First-principles data

According to r²SCAN, PuGe3 (Pm-3m, no. 221) has a magnetization M of 0.00 μB/atom.

At the r²SCAN level, La2MgPt4Sn3 (P-4m2, no. 115) shows a principal component of the electric field gradient at the lanthanum site of 3.10 ×10²¹ V/m², a (V_xx − V_yy)/V_zz at the La site of 0.90, an abs(C_Q) for La of 15.4 MHz, a highest nuclear quadrupole resonance frequency of lanthanum of 3.02 MHz, a principal component of the electric field gradient at the magnesium site of 1.01 ×10²¹ V/m² and a (V_xx − V_yy)/V_zz at the Mg site of 0.00.

According to r2SCAN+U shifted to the HSE06 gap, MnTi2GeO6 (R3) has an ordinary refractive index at 589 nm of 2.77 and a n (E ∥ c, λ = 589 nm) of 2.63.

At the r²SCAN level, CrFe6Ge (P4/mmm, no. 123) shows an Im ε_inter at ħω = 3 eV of 16 and an Im ε_inter at ħω = 5 eV of 8.1.